ordered Mg0.75Cd0.25Te in No. 215, antimony substituting for magnesium, an ordered alloy
functional: r²SCAN+rVV10
distance from the Sb atom to its nearest neighbour, Te (charge 0): 2.98 Å
displacement of the Sb atom from the lattice site (charge 0): 0.88 Å
distance from the Sb atom to its nearest neighbour, Te (charge -1): 3.00 Å
displacement of the Sb atom from the lattice site (charge -1): 1.11 Å

interstitial Co in amorphous Ta2O5, charge +2, mean over cells
functional: r²SCAN+rVV10 on r²SCAN geometries
remark: not checked against measurements; a learned potential made the glass
barrier to migrate 10 Å from its lowest site: 1.42 eV

rhombohedral LaAlO3 in R-3c, interstitial H, net spin 1 μB at charge 0 and 0 μB at charge -1
functional: hybrid DFT (HSE06)
remark: one charge is never the lowest (negative U); one vibration describes it poorly; such values missed their lab check
Huang Rhys factor (charge 0, from the geometry of charge -1): 26
effective phonon energy (charge 0, along the 0/-1 configuration coordinate): 47 meV
Huang Rhys factor (charge -1, from the geometry of charge 0): 40
effective phonon energy (charge -1, along the 0/-1 configuration coordinate): 48 meV
emission width at 0 K (hole capture at charge -1): 0.47 eV

first transition state in the aqueous cleavage of the Si-N bond of Si(OPO(OH)2)(OH)2-NHSiH3 (a cluster model of nitride in phosphoric acid) by HF2⁻ with NH4⁺, 3 further explicit waters, etchant at 1 mol/L, its parts already together, associative path; at this point: Si-F forms and H transfer
functional: ωB97M-V/SMD//B3LYP-D4
Si-N Wiberg bond order (bond to the leaving group): 0.52
intrinsic atomic orbital charge on the central Si: 1.90 e
intrinsic atomic orbital charge on the leaving N: -0.96 e
Si-F Wiberg bond order (forming bond): 0.16

the second transition state in the aqueous cleavage of the Ti-N bond of Ti(OOH)(OH)2-NHTi(OH)3 (a cluster model of titanium nitride in peroxide) by HO2⁻ (keeping its O-O bond), 3 further explicit waters, etchant at 1 mol/L, a path on which the metal first binds the new group; at this point: H transfer
functional: ωB97M-V/SMD//B3LYP-D4
Ti-N Wiberg bond order (bond to the leaving group): 0.45
intrinsic atomic orbital charge on the central Ti: 1.38 e
intrinsic atomic orbital charge on the leaving N: -0.95 e

the reaction Ni(cyclo[CCHCHCHCH])(NO)* → Ni(NO)* + cyclo[CCHCHCHCH]* on Al-terminated NiAl(100)
functional: harmonic transition-state theory on r²SCAN+rVV10//rev-vdW-DF2
remark: the same calculation in rev-vdW-DF2 missed its lab check on barriers; an adsorbate's ring lies on the surface, and has nearly left its metal; a lower path, on which other bonds change too, may exist
log10 of the forward rate constant in s⁻¹ (200 °C): 3.0
log10 of the forward rate constant in s⁻¹ (300 °C): 4.7
log10 of the forward rate constant in s⁻¹ (400 °C): 5.9

hexagonal BN, silicon substituting for boron paired with a vacancy on the boron sublattice, at the measured lattice, charge -2, atom: Si with 4 N at 1.64 to 1.92 Å, part of the defect
functional: PBEsol ΔSCF on r²SCAN geometries
remark: such values missed their lab check; the frozen core may make Si's shifts 10 to 20% too large
core-level Si 2p binding-energy shift (relative to Si on B's site at charge +1): -2.65 eV

amorphous In-Ga-O with In:Ga = 1:2, O atom (bonded to 1 In and 2 Ga; 3.28 Å from the defect) at an O vacancy holding one H (charge -1; as H on metal; the missing O was bonded to 1 In and 2 Ga; nearest metals Ga at 1.7 Å, Ga at 1.9 Å, In at 2.2 Å, In at 3.2 Å and Ga at 3.5 Å)
functional: DFT (r2SCAN)
remark: not checked against measurements; a learned potential made the glass; the structure isn't a minimum in HSE06; metals trap two of the electrons, and in HSE06 such forms are almost never as stable as charge +1; without the cell's charged background, about 0.2 eV higher per unit of positive charge; with the core hole its sign may differ
initial-state O 1s binding-energy shift (relative to its element's mean in the defect-free film): -0.36 eV
initial-state O 1s binding-energy shift (relative to the same atom without the defect): -0.17 eV

V_OH defect (one H inside an O vacancy) in a-In-Hf-Zn-O with In:Hf:Zn = 3:1:2, mean over sites, Fermi level at the conduction band minimum, against ½O2 and ½H2
functional: hybrid DFT (HSE06)
remark: a learned potential made the glass; not checked against measurements
formation energy (charge +1): 3.50 eV

free-standing (001) slab of polar orthorhombic (Pca21) ZrO2 with 6 cation layers, polar axis c, 1×2 cell, with 2 × (OH⁻ added on the positive face and H⁺ added on the negative face), doped with 1 Be for Zr and 1 O vacancy per 53 Å² cell, dopants in the outermost cation layer at the polarization's negative face
functional: r²SCAN+rVV10
remark: not checked against measurements; sensitive to the arrangement of H; the k-mesh can miss a band edge
ionisation energy (polarization's positive face): 6.70 eV
ionisation energy (polarization's negative face): 6.12 eV
electron affinity (polarization's positive face): 2.66 eV
electron affinity (polarization's negative face): 2.08 eV
calculated band gap (counting any surface states): 4.04 eV

solid Bi(C9H18NSe2)3 (C9H18NSe2 has SMILES CCCCN(CCCC)C(=[Se])[Se-]), molecular crystal, space group P-1, 4 formula units per primitive cell, an ordered model of a disordered crystal
functional: rev-vdW-DF2
remark: this method missed its lab check on differences between like compounds; this functional's sublimation energies depend on the pseudopotentials
static sublimation energy (no vibrations): 278.7 kJ/mol
sublimation enthalpy at 298 K (estimated as the static energy minus 2RT): 273.8 kJ/mol
energy to separate the crystal into unrelaxed molecules: 318.0 kJ/mol
energy change of a free molecule on relaxing from its shape in the crystal: -39.3 kJ/mol

process e⁻ + SeH(NiPr2) → SeH⁻ + NiPr2 (DEA, gas phase)
functional: ωB97M-V//ωB97X-D3(BJ)
remark: not checked against measurements
thermochemical threshold energy at 0 K: -0.18 eV

ZnO, phosphorus substituting for oxygen, net spin 1 μB at charge 0 and 0 μB at charge -1
functional: HISS
remark: such values missed their lab check
vertical emission energy if radiative (electron capture at charge 0): 0.36 eV
vertical photoionization energy (electron release from charge -1): 1.84 eV
vertical emission energy if radiative (hole capture at charge -1): 1.62 eV
vertical photoionization energy (hole release from charge 0): 3.10 eV

diffusion of the interstitial C along the coincidence interface of RuAl(110) with O-terminated α-quartz SiO2(0001), matched at 10:6 surface cells, rotated by 0°, SiO2 strained by 1.1% and -1%
functional: RPBE
remark: the same calculation in r2SCAN missed its lab check; an idealized interface; some host atoms leave their sites in the lowest form; not relaxed in its magnetic state; the interface was relaxed in a higher electronic state
segregation energy from the same defect in bulk RuAl (negative if bound): -0.62 eV

GaN(10-10) carrying 8.1 × 10¹⁴ HF cm⁻² on a termination of one NH2 per top Ga and one H per top N, 0.99 nm² cell
functional: r²SCAN+rVV10
mean Bader charge (added H bonded to 1 N): 0.46 e
mean H-N bond length (added H bonded to 1 N): 1.042 Å

GeH(SiH3)2-OH dissolved in water, before any attack on the bond shown by the dash
functional: B3LYP-D4/C-PCM
Ge-O distance (bond to the leaving group): 1.845 Å

W in No. 223, A15 structure, in tension along [110], other stresses relaxed
functional: DFT (r2SCAN)
Young's modulus (at small strain): 332 GPa

an O vacancy near the interface of HfSiO4 on Si(001), 2.7 Å into the amorphous HfSiO4 from interface 1, the upper (001) face of Si against HfSiO4, total charge 0, reaction: the O vacancy + H2 → 2 H on its cations
functional: DFT (r2SCAN)
remark: one path at one site in one model; not checked against measurements
energy of the initial state relative to the neutral site alone and H2 in the gas: 0.14 eV
energy of the transition state relative to the neutral site alone and H2 in the gas: 0.76 eV

parallel bilayer of H-WTe2 on ZrS2 in AbC AbA stacking, sites lettered from the bottom, anions in capitals, strained to a common lattice
functional: HSE06-D3(BJ) on r²SCAN+rVV10 geometries
remark: not checked against measurements; rough, as the gap is nearly or fully closed
electrostatic potential step (vacuum above minus below): 188.9 mV

the reaction Al(CH3)2Cl* → Al(CH3)2* + Cl* on Al-terminated Al3Ta(110) precovered with 8.6 Cl per nm², 1.4 nm² cell
functional: RPBE//rev-vdW-DF2
remark: the layer has a lower arrangement that the search missed; the surface itself rearranges; the layer rearranges into a higher form than its reference, and a lower one may exist; may include a further rebuilding of the surface
energy of the transition state relative to the gas-phase reactant: 3.28 eV

SiH2(NEt2)2 adsorbed on Ge(100)-(2×1), with one OH and one H on each dimer, and every OH on the same side of the row, coverage 0.39 per nm², intact
functional: RPBE-D3//r²SCAN+rVV10
remark: not checked against measurements; at best metastable, as a reacted form is lower in r2SCAN+rVV10
adsorption energy (negative if bound): -0.75 eV

monoclinic ZrO2 in P21/c, Os on Zr's site, charge +2, spin 1, about C1 symmetry, nucleus: Os with 7 O at 1.88 to 2.10 Å, part of the defect and with the most spin
functional: DD-PBE0 on HSE06 geometries
net spin on the atom (in its Voronoi cell): 1.329 electrons

β-Ga2O3, calcium substituting for gallium paired with indium substituting for gallium, charge -1, on the Ga site with 6 O at 1.94 to 2.07 Å
functional: DFT (r2SCAN)
remark: such values missed their lab check
initial-state O 1s binding-energy shift from the perfect crystal (mean over 2 atoms 3.4 Å from the defect's centre, the higher in value of 2 sorts there): -0.46 eV
initial-state O 1s binding-energy shift from the perfect crystal (one atom 3.5 Å from the defect's centre): -1.13 eV

HfSiO4 in I41/amd, Ge on Hf's site, net spin 1 μB at charge -1 and 0 μB at charge -2
functional: HISS
remark: one charge is never the lowest (negative U); such barriers missed their lab check, and real ones can be far lower
classical capture barrier from the configuration-coordinate curves (electron capture at charge -1): 0.65 eV
Marcus capture barrier (electron capture at charge -1): 0.71 eV
Marcus capture barrier (hole capture at charge -2): 1.30 eV